Computed values

compound	symmetry	case	method	remark	result
Mg19AlPd8Cu4	Cm, monoclinic	-	r2SCAN	-	unit cell dimension a 11.20 Å; unit cell dimension b 8.816 Å; cell parameter along the c axis 10.86 Å
ordered InSe0.5S0.5	P63mc, hexagonal	-	r2SCAN+D3(BJ)	-	enthalpy of formation -0.7 eV/atom
Ba5Al5Si	P-6m2, hexagonal	Sr incorporated on the Ba sublattice (SrBa) (5-fold site), substituted fraction x = 1/15	r2SCAN	-	unit cell dimension a 5.994 Å; cell parameter along the c axis 11.02 Å; average distance from the dopant site to its 5 nearest neighbors 3.434 Å; relative change in volume per atom -0.951 %
Hf2Sn2S5Se3	P3m1, trigonal	neutral S vacancy (VS) (site 5 of 5), 48-atom cell, chemical potentials of the pure elements	rVV10	-	E_f 4.3 eV
BaCu2Al	P63/mmc, hexagonal	(10-10) face, 7.4 Å thick film	HSE06	-	average DOS within approximately ±0.2 eV of the Fermi level 0.445 states/eV per atom
ThAsS	P4/nmm, tetragonal	(101) face, 7.2 Å thick film	r2SCAN	-	average nearest-neighbor distance 2.812 Å; vertical distance between the film's topmost and bottommost nuclei 6.043 Å; shortest interatomic contact 2.718 Å
Mg2HfZrRh2Ga2	P-4m2, tetragonal	-	r2SCAN	doubtful: the k-mesh, or the interpolation on it, may be too coarse	optical reflectivity at a wavelength of 589 nm 42.60 %; refractive index at a wavelength of 589 nm 2.939; extinction coefficient κ (λ = 589 nm) 2.228
RaAgPoF	P4/nmm, tetragonal	(100) face, 7.0 Å thick film	HSE06	-	calculated minimum direct band gap 1.212 eV
Cr6PdRh	Pm-3, cubic	-	revTPSS	-	average DOS within approximately ±0.4 eV of the Fermi level 1.307 states/eV per atom
ScTeSe	Cmcm	P substituting for Te, 25% P	r2SCAN+SOC	-	average DOS within approximately ±0.4 eV of the Fermi level 0.187 states/eV per atom
Zr2NiAl8	P4/mmm	neutral Al vacancy (site 2 of 3), 33-atom cell	PBEsol	-	average DOS within approximately ±0.4 eV of the Fermi level 0.354 states/eV per atom
ordered MgSe0.5Te0.5	R-3m, rhombohedral	(10-10) face, 10.4 Å thick film	r2SCAN	-	surface energy 0.8 J m-2